r2SCAN+rVV10 predicts that Ag2AuNpCl8 (No. 2) has an electron mass (along [01−1]) of 3.8 m_e.